{"formula": "WMoS2Te2", "sg": "P3m1", "case": "+6.75% shear strain between [1-100] and [11-20]", "xc": "GW (G₀W₀@PBE)", "calculated minimum direct energy gap [eV]": 1.701}
{"formula": "orthorhombic Ba3B2As4", "sg": "P212121, #19", "case": "under 2 GPa", "xc": "HSE06@PBE", "calculated minimum direct energy gap [eV]": 1.813}
{"formula": "tetragonal Sr2ZrSnO6", "sg": "I4/m, #87", "xc": "DFT (PBE)", "calculated minimum direct energy gap [eV]": 3.842}
{"formula": "CO2", "sg": "P3221", "case": "at 4 GPa", "xc": "PBE0@PBE", "calculated minimum direct energy gap [eV]": 9.671}
{"formula": "monoclinic HfGeSi2O8", "sg": "Pm, #6", "xc": "GW (G₀W₀@PBE)", "calculated minimum direct energy gap [eV]": 3.969}
{"formula": "rhombohedral BaSnTe2", "sg": "R-3m, #166", "case": "fixed BaHgTe2 cell", "xc": "revPBE", "calculated minimum direct energy gap [eV]": 1.282}
{"formula": "orthorhombic MgCdZn2O4", "sg": "Amm2, #38", "case": "-0.8% strain applied along the [010] axis", "xc": "HSE06@PBE", "calculated minimum direct energy gap [eV]": 2.284}
{"formula": "elpasolite CLLC", "xc": "PBE0@PBE", "remark": "doubtful: the result may have an error that comes from the set-up or the analysis", "calculated minimum direct energy gap [eV]": 8.996}